Simulation summary

low-cristobalite SiO₂ (101) facet terminated by single silanols at 4.9/nm², C atom (in C6H17HfN2O2; bonded to 3 H and C; one of 2 alike) of the adsorbed product of the step O-Hf(NEtMe)3* + H2O2 → O-Hf(NEtMe)2(OOH)* + HNEtMe (earlier: Hf(NEtMe)4 binds at O-H and loses NEtMe as HNEtMe), adsorbate coverage of 0.61 per nm²
functional: r2SCAN ΔSCF on r2SCAN+rVV10 geometries
remark: its lab check passed, but had no case like this; the product may have lower forms
core-level C 1s binding energy (from the vacuum level of the adsorbate-free surface, calibrated to one measured line): 289.74 eV